[RPBE//rev-vdW-DF2] P2 adsorbate on TaSi2(10-12), Si-terminated (remark: the same calculation in rev-vdW-DF2 missed its lab check; the surface itself rearranges): reaction energy of formation from gaseous PH3 and gaseous H2 = -1.91 eV
[LAK on r2SCAN geometries] a-InGaZnO (In:Ga:Zn = 1:2:1), In atom (neighbours O at 2.13, 2.15, 2.16, 2.19, 2.20 and 2.26 Å; nearest metal Zn at 2.90 Å; 5.13 Å from the defect) at an O vacancy holding one H (charge 0; as H on metal; the missing O was bonded to 1 In and 2 Ga; nearest metals In at 1.5 Å, Ga at 1.8 Å, Zn at 2.3 Å, Ga at 2.8 Å and Zn at 3.7 Å) (remark: not checked against measurements; a learned potential made the glass; the isotropic part lacks core polarization; this form is never the stable one in HSE06): isotropic hyperfine parameter a for In-115 = 40.4 MHz, ¹¹⁵In HFCC (smallest-magnitude principal component) = 37.6 MHz, principal value of A(¹¹⁵In) with the second-largest magnitude = 37.7 MHz, ¹¹⁵In hyperfine interaction along the principal axis of strongest coupling = 45.8 MHz
[RPBE-D3//r2SCAN+rVV10] trisilylamine adsorbed on fluorinated monoclinic ZrO2(-111), with 18.0 F per nm², coverage 0.75 × 10¹⁴ cm⁻², molecular state (remark: not checked against measurements; the surface is metastable, as it has a lower form; a bond of the surface opens): adsorption energy, negative when adsorption is favourable = -0.57 eV
[CCSD(T)//ωB97X-D3(BJ)] gas-phase dissociative ionization e⁻ + SiF(OEt) → SiF⁺ + OEt + 2 e⁻ (remark: not checked against measurements; a structure keeps a stray imaginary mode): thermodynamic threshold energy at 0 K = 12.37 eV
[ωB97M-V//ωB97X-D3(BJ)] electron-impact dissociative attachment of RhH(PF3)4 gas forming Rh(PF3)4 and H⁻ (remark: not checked against measurements): thermodynamic threshold energy at 0 K = 2.48 eV
[r2SCAN+rVV10] capacitor at V = 0 (film: wurtzite ZnO (0001), both electrodes: TaN (111) with Ta termination), 8 cation planes thick, rock-salt TaN strained to fit the film, single domain, at the interface that the polarization points away from (remark: not checked against measurements; an interface reacted): area-normalised count of contacts from film oxygen to electrode tantalum = 33.3 per nm², shortest distance from a film oxygen atom to an electrode tantalum atom = 2.14 Å, avg. contact length, film O to electrode Ta = 2.15 Å
[HSE06 on r2SCAN geometries] reduced-density amorphous InGaZnO4 (ρ = 5.53 g cm⁻³), O atom (bonded to 1 Ga and 3 Zn at 1.83 to 2.23 Å), pristine, quenched model 5 (remark: such values missed their lab check; a learned potential made the glass): C_Q(¹⁷O) = -2.55 MHz
[RPBE] tetragonal hafnium dihydride: lattice parameter a = 3.511 Å, cell length c = 4.341 Å; vs expt.: a = 4.882 Å (tetragonal, 298 K, face-centred tetragonal cell)
[PBE0-D3(BJ)] gas-phase reaction Ta(NEt)(OMe)3 → Ta(NEt)(OMe)2 + OMe (remark: not checked against measurements): ΔH_diss(298 K) of the bond = 450.9 kJ mol⁻¹, reaction entropy change at 298 K, 1 bar = 182 J/(mol K)
[r2SCAN] a-InGaZnO (In:Ga:Zn = 2:2:1), Zn atom (bonded to 4 O; 2.32 Å from the defect) at interstitial H (charge +1; as a hydroxyl; nearest metals Zn at 2.3 Å, Zn at 2.5 Å, In at 2.7 Å, Ga at 2.9 Å and Ga at 3.0 Å) (remark: not checked against measurements; a learned potential made the glass; includes a lasting rearrangement of the glass; without the cell's charged background, about 0.2 eV higher per unit of positive charge; with the core hole its sign may differ): Zn 1s binding energy shift in the initial-state approximation, relative to the Zn mean in the pristine film = -0.26 eV, initial-state zinc 1s core-electron binding energy minus that of the same atom without the defect = 0.13 eV
[PBEsol] W at the Σ13 (510)[001] STGB in bcc Mo, Γ = 1/0.76 atoms/nm² (remark: the same calculation in r2SCAN missed its lab check): impurity segregation energy from substitutional solution in bulk molybdenum, energetically most favourable site (negative if bound) = 0.03 eV
[LAK on r2SCAN geometries] a-Ga-Zn-O (cation ratio Ga:Zn = 1:5), O atom (neighbours Zn at 1.90 Å (which has 4 O), Zn at 1.91 Å (4 O), Zn at 1.93 Å (4 O); 2.64 Å from the defect) at interstitial H (charge -1; as H on metal; nearest metals Zn at 1.6 Å, Zn at 1.7 Å, Zn at 2.2 Å, Zn at 2.8 Å and Zn at 3.2 Å) (remark: such values missed their lab check; a learned potential made the glass; usually not the lowest form at this charge; includes a lasting rearrangement of the glass): C_Q(¹⁷O) = 4.33 MHz, quadrupolar asymmetry = 0.56
[LAK ΔSCF on r2SCAN geometries] a-InGaZnO (In:Ga:Zn = 1:3:6), Zn atom (neighbours O at 1.84, 1.91 and 1.95 Å; nearest metal Zn at 2.90 Å; 2.45 Å from the defect) at an O vacancy (charge +2; the missing O was bonded to 1 In, 1 Ga and 1 Zn; nearest metals Ga at 2.3 Å, Zn at 2.4 Å, In at 2.5 Å, Ga at 2.7 Å and Zn at 3.2 Å) (remark: not checked against measurements; a learned potential made the glass; without the cell's charged background, about 0.2 eV higher per unit of positive charge): XPS chemical shift ΔEb of the Zn 2p level relative to its mean in the defect-free film = 0.67 eV
[DD-RSH-CAM] ScAl7N8 (Cm), H interstitial, atomically ordered alloy: nearest-neighbor H-N distance (charge state +1) = 1.03 Å, nearest-neighbor H-Al distance (charge state -1) = 1.76 Å
[PBEsol] In_4 cluster on hydroxylated α-Al2O3(0001) with 15.3 bridging OH groups per nm², most stable configuration found, no reaction with the surface (remark: the same calculation in r2SCAN+rVV10 missed its lab check): cluster binding energy per atom vs. separated adatoms on the surface (positive = bound) = 0.84 eV, energy cost of splitting off one atom as an isolated adatom = 1.59 eV, mean adsorption energy per atom relative to free atoms (positive = exothermic) = 1.71 eV, E_frag (2 + 2 atoms, fragments adsorbed) = 1.96 eV
[r2SCAN+rVV10] tetragonal (P42/nmc) HfO2 with Al on 6.25% of the cation sites and P on 6.25% of the cation sites, stress-free, one quasi-random Hf28Al2P2O64 cell (remark: not checked against measurements; the tetragonal cell is distorted, and is tetragonal only on average): direction-averaged optical permittivity = 4.52
[ωB97M-V//ωB97X-D3(BJ)] electron-induced heterolysis AlH(CF3) → AlH⁺ + CF3⁻ in the gas phase (remark: not checked against measurements): thermodynamic threshold energy at 0 K = 8.17 eV
[optB88-vdW//rev-vdW-DF2] reaction Cu(dmap)2* → Cu(CH3N(CH3)CH2C(CH3)O)(dmap)* + H* on Cu(111), dmap: 1-dimethylamino-2-propoxide (remark: the same calculation in rev-vdW-DF2 missed its lab check): activation barrier relative to the adsorbed reactant = 0.86 eV, ETS − E(gas-phase reactant) = -1.65 eV
[r2SCAN] W(001)/o-Hf0.5Zr0.5O2/W(001) capacitor with an excess of 6.0 O/nm², O atom (bonded to 1 Hf at 2.09 Å and 2 W at 2.09 to 2.14 Å; 1.4 Å outside the electrode's outer plane that the polarization points away from) in a stack (remark: one small model of the interface; the stack has a lower, rebuilt form): ground-state QTAIM charge of O = -1.29 e
[rev-vdW-DF2//r2SCAN+rVV10] otherwise clean Ge(001) 2×1 surface with one substitutional Sb atom dimerised with the first atom, reaction H* + H* → H2(g) (recombinative desorption) at neighbouring atoms of two dimers in one row (Ge-H and Ge-H), 2.56 nm² simulation cell (remark: r2SCAN+rVV10 missed its lab check on barriers): forward reaction barrier, Ea,fwd = 1.33 eV, energy barrier of the reverse surface reaction, from adsorbed products = 0.50 eV
[LDA] wz-AlN with a cation-site Sc concentration of 4.17%, fully relaxed, single Al46Sc2N48 SQS, single domain: elastic tensor component C11 = 382 GPa, elastic tensor component C12 = 145 GPa, elastic tensor component C13 = 118 GPa, elastic tensor component C33 = 344 GPa, elastic tensor component C44 = 112 GPa
[HSE06 on r2SCAN geometries] a-Ga2O3, Ga atom (bonded to 5 O at 1.81 to 2.09 Å), pristine, quenched model 3 (remark: such values missed their lab check; a learned potential made the glass): ⁷¹Ga NMR quadrupolar coupling parameter C_Q = -24.2 MHz
[B2GP-PLYP-D3(BJ)//ωB97X-D3(BJ)] gas-phase ion-pair formation e⁻ + RhMe → Rh⁺ + CH3⁻ + e⁻ (remark: not checked against measurements; a ground state's spin is unsure; an atom's spin-orbit lowering may be too small): thermodynamic threshold energy at 0 K = 9.77 eV
[ωB97M-V//PBE0-D3(BJ)] gas-phase reaction GaH2I → GaH + HI (remark: not checked against measurements): heat of reaction at 298 K (ΔH, negative if exothermic) = 185.6 kJ mol⁻¹, reaction Gibbs free energy at 298 K and 1 bar = 149 kJ mol⁻¹, reaction Gibbs free energy at 500 K and 1 bar = 124 kJ mol⁻¹, reaction Gibbs free energy at 700 K and 1 bar = 100 kJ mol⁻¹
[PBE0-D3(BJ)/SMD//B3LYP-D4] process CH3C(O)OOH + SiH2(OH)(PH2) → CH3COOH + SiH2(OH)(OPH2) in the aqueous phase, 1 M undissociated species in pure water, implicit solvent only (remark: checked against only a few measurements): change in Gibbs energy on reaction at 25 °C = -377.8 kJ mol⁻¹
[detailed balance with unit sticking on RPBE//rev-vdW-DF2] CO* on Ru(0001) (remark: the same calculation in rev-vdW-DF2 missed its lab check on binding energies): log10(kd/s⁻¹) for desorption at 200 °C = -1.2, log10(kd/s⁻¹) for desorption at 300 °C = 1.7, log10(kd/s⁻¹) for desorption at 400 °C = 3.7
[RPBE//rev-vdW-DF2] reaction AlH(hfac)* → Al(hfac)* + H* on Rh(111), hfac: hexafluoroacetylacetonate (remark: this method puts whole depositions too far uphill): ΔEr (each adsorbed species calculated separately) = 0.05 eV
[LAK on r2SCAN geometries] amorphous In-Ga-Zn oxide (In:Ga:Zn = 1:3:2), O atom (bonded to 1 Ga and 2 Zn at 1.79 to 2.01 Å), defect-free, quenched sample 1 (remark: such values missed their lab check; a learned potential made the glass): C_Q(¹⁷O) = 3.20 MHz
[RPBE ΔSCF on r2SCAN+rVV10 geometries] bare RuAl(110), O atom (in Cl2MoO2; bonded to Mo, and to Al of the surface) of reacted MoO2Cl2 (split into Cl2MoO (on Al and Ru) and O (on Al and Ru)), coverage 1.00 per nm² (remark: not checked against measurements; other products may be lower): O 1s binding energy plus the adsorbate-free surface's work function minus the 1s binding energy of O bonded to Mo in gaseous MoO2Cl2 = -3.46 eV
[r2SCAN ΔSCF on HSE06 geometries] HfO2-covered GaAs(110), O atom (bonded to 2 Hf at 1.93 to 1.94 Å with an angle of 144°; 2.6 Å into the amorphous HfO2 from the interface) in a stack (remark: atoms' shifts narrowly missed their lab check; one small model of the interface): O 1s core-electron binding energy shift (ΔCEBE), with the a-HfO2 interior average set to zero = -0.78 eV
[CCSD(T)//ωB97X-D3(BJ)] the gas-phase ion-pair formation e⁻ + MgCpBr → MgCp⁺ + Br⁻ + e⁻ (remark: not checked against measurements): thermodynamic threshold energy at 0 K = 7.57 eV
[transition-state theory on rev-vdW-DF2//r2SCAN+rVV10] a-SiO2 with 4.1 F/nm², ligand transfer F* + SiHCl(CH3)2 → Cl* + SiHF(CH3)2, which hands Cl to a top Si atom (originally bonded to 3 O and 1 F), in-plane supercell area: 1.45 nm2 (remark: r2SCAN+rVV10 missed its lab check on barriers; one patch of a glass that a learned potential made): common logarithm of the reaction frequency per free site in s⁻¹ at 150 °C, gas supplied at 1 Torr = -16.4, common logarithm of the reaction frequency per free site in s⁻¹ at 250 °C, gas supplied at 1 Torr = -13.2, common logarithm of the reaction frequency per free site in s⁻¹ at 350 °C, gas supplied at 1 Torr = -11.0, log10 of the surface reaction rate constant in s⁻¹ at 150 °C, from the adsorbed state = -8.4, log10 of the surface reaction rate constant in s⁻¹ at 250 °C, from the adsorbed state = -4.6, log10 of the surface reaction rate constant in s⁻¹ at 350 °C, from the adsorbed state = -1.9